gallium(III) nitride, Sn–Mn complex (Sn_Ga–Mn_Ga), charge +1, spin 2, about C1 symmetry, nucleus: Ga with 4 N at 1.92 to 1.96 Å, 3.26 Å from the atom with the most spin by PBEsol on HSE06 geometries => nuclear quadrupole coupling constant (NQCC) of gallium-69 10.0 MHz, ∫(ρ↑ − ρ↓) dV over the atom's Voronoi cell 0.017 electrons